DFT results

According to r2SCAN, cubic Ti<sub>3</sub>ZrO (Pm-3m) has an energy of formation of -1.14 eV per atom.
At the PET-OMat-S (machine-learned potential) level, monoclinic Pb<sub>2</sub>H<sub>7</sub>NS (Cc) (remark: doubtful: it includes the strain energy of another functional's geometry) shows an energy of formation of -0.06 eV per atom.
According to LDA, monoclinic YCuS<sub>2</sub> (C2/m) (remark: doubtful: it includes the strain energy of another functional's geometry) has an energy of formation of -1.51 eV per atom.
According to WC, tetragonal Sc<sub>2</sub>Ru<sub>4</sub>GaIn (P4/mmm) (remark: doubtful: it includes the strain energy of another functional's geometry) has an energy of formation of -0.34 eV per atom.
At the PBEsol level, monoclinic In<sub>3</sub>AlP<sub>3</sub>Sb (Pm) shows an energy of formation of -0.18 eV per atom.
At the r²SCAN+D3(BJ)-ATM level, monoclinic RbLiAg<sub>2</sub>Se<sub>2</sub> (C2/m) shows an energy of formation of -0.69 eV per atom.
At the r²SCAN+D3(BJ) level, monoclinic HfSn<sub>3</sub>TeS<sub>7</sub> (Pm) shows an energy of formation of -0.80 eV per atom.
At the PBEsol level, orthorhombic Sc<sub>3</sub>BiSe<sub>2</sub> (Immm) shows an energy of formation of -1.32 eV per atom.